Computed values

TiFe2Al [P4/mmm]
functional: LDA
remark: doubtful: the average over energy may be far from the value at the Fermi level itself, and can even change the other way
spin polarization near EF: -30.60 %

CaZnGe [P63/mmc], neutral Zn_Ge defect, 24-atom supercell
functional: HSE06
D(E) averaged from about 0.4 eV below to about 0.4 eV above EF: 0.206 states/eV per atom

BaCd, (110) film, about 9 Å thick, with Y for the outermost Ba
functional: HSE06
D(E) averaged from about 0.2 eV below to about 0.2 eV above EF: 0.695 states/eV per atom

Ti3TaC2As2 [P3m1], B substituting for C (next to 6 Ti), 1 in 8
functional: OFR2
remark: doubtful: it includes the strain energy of another functional's geometry
substitutional energy: 0.96 eV